Computed values

| compound | system | functional | remark | Δ[(φ$_{n}$,top + φ$_{n}$,bottom)/2] between polarization states (up − down) [eV] | areal energy difference ΔE/A (polarised up minus polarised down) [J m⁻²] |
|---|---|---|---|---|---|
| metal-ferroelectric-metal stack of (111)-oriented Pca2_1 Hf$_{0.5}$Zr$_{0.5}$O$_{2}$ and Rh(111) electrodes at zero bias | 6 cation planes thick, ordered alloy, fcc Rh strained to fit the film, abrupt single-domain model, polarization counted from cubic fluorite, with 1/2 O added for each outermost cation at its top interface | LDA on r2SCAN+rVV10 geometries | not checked against measurements | 0.08 | -0.46 |
| short-circuited Mo(110)/wurtzite Al$_{0.67}$Sc$_{0.33}$N(0001)/Mo(110) capacitor | 8 cation planes thick, ordered alloy with zigzag chains of the rarer cation, bcc Mo strained to fit the film, single domain, with In in place of all the outermost cations at its top interface | LDA on r2SCAN+rVV10 geometries | not checked against measurements; an interface reacted | -0.38 | -0.52 |